crystal; case; method; remark; nuclear quadrupole interaction constant C_Q(¹¹⁵In) [MHz]
amorphous InGaZnO4; "In atom (bonded to 5 O; to 6 O without the defect; 2.37 Å from the defect) at an O vacancy (charge +2; the missing O was bonded to 3 In and 1 Ga; nearest metals In at 2.2 Å, Ga at 2.4 Å, In at 2.4 Å, In at 2.6 Å and Ga at 3.4 Å)"; LAK on r²SCAN geometries; "such values missed their lab check, which had only other elements; a learned potential made the glass"; 107